First-principles data

crystal, space group, functional, result
C13H12BF2N3, P-1, r2SCAN+rVV10, nearest neighbours (C–H) 1.08 Å; nearest neighbours (C–N) 1.30 Å; nearest neighbours (N–N) 1.34 Å; nearest neighbours (B–F) 1.40 Å
BaCaAg intermetallic, Pmm2, r2SCAN, nearest neighbours (Ag–Ag) 2.94 Å; nearest neighbours (Ca–Ag) 3.09 Å; nearest neighbours (Ba–Ag) 3.45 Å
Fe2Pd6Ag intermetallic, C2/m, r2SCAN, nearest neighbours (Fe–Fe) 2.53 Å; nearest neighbours (Fe–Pd) 2.60 Å; nearest neighbours (Pd–Ag) 2.78 Å
Ba6PdPtAu intermetallic, P-31c, r2SCAN, nearest neighbours (Ba–Pt) 3.15 Å; nearest neighbours (Ba–Pd) 3.18 Å; nearest neighbours (Ba–Au) 3.35 Å
SrCuIn6 intermetallic, P4/mmm, r2SCAN, nearest neighbours (In–In) 2.75 Å; nearest neighbours (Cu–In) 2.81 Å; nearest neighbours (Sr–In) 3.65 Å
C20H16Cl4, P-1, r2SCAN+rVV10, nearest neighbours (C–H) 1.08 Å; nearest neighbours (C–C) 1.39 Å; nearest neighbours (C–Cl) 1.71 Å
MnRhSe4, P2/m, r2SCAN+rVV10, nearest neighbours (Mn–Se) 2.48 Å; nearest neighbours (Rh–Se) 2.48 Å
Y2V4Al3N3 (yttrium vanadium aluminum nitride), C2/c, r2SCAN, nearest neighbours (V–N) 2.01 Å; nearest neighbours (Y–N) 2.38 Å; nearest neighbours (Al–Al) 2.69 Å
CaMg3Pd, Pnma, r2SCAN, nearest neighbours (Mg–Pd) 2.69 Å; nearest neighbours (Ca–Pd) 3.09 Å
CsK6O2 (cesium potassium oxide), P-31m, r2SCAN+rVV10, nearest neighbours (K–O) 2.60 Å; nearest neighbours (Cs–K) 5.14 Å
JBW zeolite silica, -, r2SCAN, nearest neighbours (Si–O) 1.60 Å
CaAg2BiSb, P4/nmm, r2SCAN+rVV10, nearest neighbours (Ag–Sb) 2.63 Å; nearest neighbours (Ag–Bi) 2.95 Å; nearest neighbours (Ca–Sb) 3.40 Å